First-principles data

Task: estimate the PBEsol result for Ni6Pt2GeSi7 (Pm) (-3% biaxial strain parallel to (001)).
Answer: density of states within about 0.4 eV of the Fermi energy 0.342 states/eV per atom

Q: What does LDA give for rock-salt sodium hydride (+2% (001) biaxial strain, out-of-plane dimension fixed)?
A: The total (electronic + ionic) dielectric constant is 9.8.

Task: estimate the r2SCAN result for NbHf2TiSi8 (Pmm2).
Answer: ΔE_f -0.50 eV atom⁻¹

Q: What does Tersoff (force field) give for GeSi2 (Imm2) (+1.6% (001) biaxial strain, out-of-plane dimension fixed) (remark: without LO-TO splitting)?
A: The highest-frequency Γ mode without LO–TO splitting is 491 cm-1.

Q: What does PBE give for a two-dimensional crystal of Mo2W2Se3STe4 (ε_biax = +1.5% in plane)?
A: The m_e* is 0.46 m0.

Q: What does rev-vdW-DF2 give for Ge4SSe2Te (Pm) ([100] axis strained uniaxially by +2%)?
A: The maximum first-shell bond length around sulfur is 2.511 Å and the average strain perpendicular to the loading direction is -0.621 %.

Task: estimate the optB88-vdW result for Ni3Sn2Sb2 (C2/m).
Answer: average volume per atom 19.0 Å³/atom

Task: estimate the r2SCAN result for yttrium monoaluminate (YAlO3) (R-3c) ([0001] axis strained uniaxially by +1.5%).
Answer: calculated minimum direct energy gap 5.813 eV